the reaction acac* → CH3CCHC(CH3)O* + O* on Al/Ir-terminated IrAl(110), acac: acetylacetonate by RPBE//rev-vdW-DF2 => barrier height from the adsorbed reactant to the transition state 0.42 eV
bare Ru(0001), reaction Hf(NEtMe)4 → C12H31HfN4* + H* (by C-H scission; Hf(NEtMe)4 = tetrakis(ethylmethylamido)hafnium) at a full inhibitor layer of butylphosphonic acid (bound by BuPO3H2 → PC4H10O3* + ½ H2; 5.7 per nm²), 1.57 nm² cell, gas at 10 Pa by transition-state theory on r²SCAN+rVV10 (remark: not checked against measurements; a structure isn't fully relaxed; a surface atom is drawn up, over an unknown barrier; from a constrained structure, not a true saddle; its electronic state is in doubt; the final products' energy is unknown; the inhibitors move aside, over an unknown barrier; the reference layer relaxed to a lower form; with estimated vibrations) => log10 of net reaction events per site per second at 150 °C, disregarding competing reactions -102.9, log10 of net reaction events per site per second at 250 °C, disregarding competing reactions -84.6, log10 of net reaction events per site per second at 350 °C, disregarding competing reactions -72.1
supported Pt_2 cluster on bare α-Al₂O₃(0001), lowest form found, unreacted with the surface by DFT-PBEsol (remark: the same calculation in r2SCAN+rVV10 missed its lab check; the flat form isn't level) => binding energy per atom relative to isolated adatoms (positive = bound) 1.01 eV, adatom detachment energy (one atom, final state an isolated adatom) 2.03 eV, formation energy per atom with respect to bulk metal 2.87 eV
amorphous indium-zinc oxide (1:3 In:Zn), O atom (bonded to 2 In and 2 Zn at 1.97 to 2.17 Å), defect-free, quenched sample 1 by DFT (r2SCAN) (remark: such values missed their lab check; a learned potential made the glass) => C_Q(¹⁷O) -1.40 MHz, electric-field-gradient (EFG) asymmetry η 0.84